crystal, space group, theory, mean hole mass [mₑ]
β-HfNBr, -, "r2SCAN+D4, averaged at 300 K", 1.18
KSbS2, R-3m, "r2SCAN+rVV10, averaged at 300 K", 1.32